Calculated properties

BaNbO₂(AsO₄) (P2₁/c)
functional: r2SCAN
electron mass (at 11° from [10−1]): 6.5 m_e
electron mass (along b): 12 m_e
electron mass (at 12° from [101]): 16 m_e

Tl₃NiMn₂F₉ (P3̄m1)
functional: r²SCAN+U
electron mass (in the ab plane): 0.65 m_e
electron mass (along c): 0.84 m_e

Rb₂VF₆ (Immm)
functional: r²SCAN+U
electron mass (along a): 22 m_e
electron mass (along b): 35 m_e

YBe₃As₃ (R3̄)
functional: r2SCAN
electron mass (in the ab plane): 0.36 m_e
electron mass (along c): 1.0 m_e

Ag₂FeGeS₄ (I4̄2m)
functional: r2SCAN
electron mass (in the ab plane): 3.9 m_e
electron mass (along c): 4.0 m_e

C13H11CdCl2NO5 (P21)
functional: r²SCAN+rVV10
electron mass (along a): 6.0 m_e
electron mass (along b): 16 m_e

BiSiF₇ (P2₁)
functional: r2SCAN
electron mass (at 3° from a): 1.1 m_e
electron mass (along b): 1.2 m_e
electron mass (at 3° from the normal to the ab plane): 1.8 m_e

BaCuCl₃ (P2₁/c)
functional: r²SCAN+rVV10
electron mass (at 3° from a): 0.75 m_e
electron mass (along b): 0.78 m_e
electron mass (at 3° from the normal to the ab plane): 0.94 m_e

KTaVO₅ (C2/c)
functional: r²SCAN+U
electron mass (at 2° from [10−1]): 3.3 m_e
electron mass (at 6° from [101]): 4.0 m_e
electron mass (along b): 4.1 m_e

Ba₃MnPu₂O₉ (P3̄m1)
functional: r²SCAN+U
electron mass (in the ab plane): 21 m_e

BaSr₄H₁₀ (R3̄m)
functional: r2SCAN
electron mass (in the ab plane): 0.54 m_e
electron mass (along c): 0.85 m_e

CuSO₄ (P1̄)
functional: r2SCAN
electron mass (at 11° from [1−1−1]): 7.7 m_e
electron mass (at 18° from [110]): 16 m_e